O₃PdSe (P2₁/m)
functional: r²SCAN+rVV10 and r²SCAN
frequency of the strongest IR mode: 707 cm-1
integrated IR intensity (strongest peak): 518 km/mol
total IR intensity: 2051 km/mol
highest polar longitudinal optical phonon frequency: 806 cm-1

Cu4TiTe4 (I-42m)
functional: r²SCAN
powder SHG coefficient: 125 pm/V
largest second-harmonic generation d coefficient for all-parallel polarisations: 170 pm/V
Miller coefficient: 0.098 pm/V

BiCa₂O₆Zr (R3)
functional: r²SCAN
remark: may be too low, without LO-TO splitting
phonon cut-off frequency ν_max: 664 cm-1

CoRu (Pmma)
functional: r²SCAN
per cent change in a-axis length for a unit-cell volume change of 1 per cent: 0.30
percentage b-axis strain at 1% volumetric strain: 0.38
relative change in cell parameter c (%) for a relative volume change of 1%: 0.32

Nb₂O₆Pd (C2/c)
functional: r²SCAN
rms displacement of Pd along the a axis at 298 K: 0.075 Å
rms displacement of Pd along the b axis at 298 K: 0.099 Å
rms vibrational amplitude of palladium in the c direction at 298 K: 0.061 Å
rms displacement of Nb along the a axis at 298 K: 0.072 Å
rms displacement of Nb along the b axis at 298 K: 0.071 Å
rms vibrational amplitude of niobium in the c direction at 298 K: 0.064 Å

As₂BaCaZn (Cmc2₁)
functional: r²SCAN+rVV10 and r²SCAN
longitudinal piezoelectric e constant maximised over direction: 1.02 C/m2
piezoelectric coefficient d33 maximized over crystal orientation: 22.5 pC/N
maximum shear piezoelectric coefficient d: 30.8 pC/N
absolute value of the hydrostatic piezoelectric modulus dh: 6.5 pC/N
maximum g33 over all directions: 118 mV m/N
highest thickness coupling coefficient k_t²: 9.0 %

Cu2CdGeSeS3 (Cm), at 300 K
functional: r²SCAN
κ_lat: 4.2 W/(m K)
κL (isotopically pure): 4.2 W/(m K)
lattice thermal conductivity at a crystallite size of 100 nm: 1.9 W/(m K)
lattice contribution to the thermal diffusivity: 2.3 mm²/s
CV/V: 1.86 MJ/(m³ K)
anharmonic phonon line width in % of frequency (heat-capacity-weighted average): 2.8

Bi₂BrErO₄ (P4/mmm), at 600 K
functional: r²SCAN
Λ_median of heat-carrying phonons: 14 nm
median group velocity of heat-carrying phonons: 2.1 km/s
median relaxation time τ of the heat carriers: 6.4 ps